Simulation summary

Q: What does HSE06 give for the calcium zirconium tin nitride Ca2ZrSnN4 (P2/m) (pressurized to 4 GPa)?
A: The maximum distance from Ca to its first-shell neighbors is 2.473 Å and the volume change is -2.269 %.